First-principles data

1. Sc2IrPt intermetallic in No. 65, point defect H(i)^×, vs. pure elements, 32 atoms/cell: PBEsol defect formation enthalpy ΔH_f -0.13 eV
2. Cu2GeLa2Sn in No. 187, point defect V(La)^×, vs. pure elements, 24 atoms/cell: PBEsol defect formation enthalpy ΔH_f 3.94 eV
3. TiCrAl6 intermetallic in No. 123, point defect Al(Ti)^×, vs. pure elements, 32 atoms/cell: HSE06 (remark: doubtful: it includes the strain energy of another functional's geometry) defect formation enthalpy ΔH_f 2.85 eV
4. ordered MoP0.75As1.25 in No. 8, point defect V(As)^× (site 5 of 5), vs. pure elements, 36 atoms/cell: vdW-DF2 (remark: doubtful: it includes the strain energy of another functional's geometry) defect formation enthalpy ΔH_f 0.32 eV
5. CGe8Si in No. 44, point defect V(C)^×, vs. pure elements, 50 atoms/cell: r2SCAN defect formation enthalpy ΔH_f -1.18 eV
6. Ba3CaAu intermetallic in No. 221, point defect Ba(i)^×, vs. pure elements, 35 atoms/cell: PBEsol (remark: doubtful: a label or description may not fit the structure that was computed) defect formation enthalpy ΔH_f -0.08 eV
7. PSi in No. 164, point defect Si(i)^×, 36-atom supercell, P-rich conditions: PET-OMat-S+D3(BJ) (machine-learned potential) defect formation enthalpy ΔH_f 2.49 eV
8. cadmium tin selenide CdSnSe2 in No. 2, point defect H(i)^×, vs. pure elements, 24 atoms/cell: SCAN+rVV10 (remark: doubtful: it includes the strain energy of another functional's geometry) defect formation enthalpy ΔH_f 1.39 eV
9. Sc3RuCoGa4 intermetallic in No. 143, point defect Co(i)^×, vs. pure elements, 27 atoms/cell: optB88-vdW (remark: doubtful: it includes the strain energy of another functional's geometry) defect formation enthalpy ΔH_f 1.74 eV
10. Al3As5In3P in No. 1, point defect Al(i)^×, vs. pure elements, 36 atoms/cell: SevenNet-l3i5+D3(BJ) (machine-learned potential) defect formation enthalpy ΔH_f 1.75 eV
11. BaAu2AlSn intermetallic in No. 129, point defect Sn(Au)^× (4-fold site), vs. pure elements, 30 atoms/cell: SOGGA (remark: doubtful: it includes the strain energy of another functional's geometry) defect formation enthalpy ΔH_f 0.09 eV
12. As2Ga3InP2 in No. 160, point defect As(P)^× (site 3 of 4), vs. pure elements, 48 atoms/cell: MACE-MPA-0+D3(BJ) (machine-learned potential) defect formation enthalpy ΔH_f 0.06 eV